crystal  system  theory  remark  0 K thermochemical limit for the reaction [eV]
polar dissociation of an isolated SbCl2(NiPr2) molecule to SbCl(NiPr2)⁺ and Cl⁻ by electron impact  -  PBE0-D3(BJ)//ωB97X-D3(BJ)  not checked against measurements  6.57
the gas-phase dissociative electron attachment e⁻ + RhCp(vtms)(CO) → RhCp(vtms)⁻ (rearranged) + CO  vtms: vinyltrimethylsilane  B2GP-PLYP-D3(BJ)//ωB97X-D3(BJ)  not checked against measurements  1.03